{"formula": "FeCr2Se4", "sg": "C2/m", "xc": "DFT-PBEsol", "ΔHf [eV per atom]": -0.38}